According to DFT-PBEsol, lead(II) telluride (PbTe) [P6_3/mmc, #194] (+1% uniaxial strain along [0001]) has an energy relative to the unstrained cell of 0.450 meV/atom and a uniaxial stress, positive in tension of 0.444 GPa.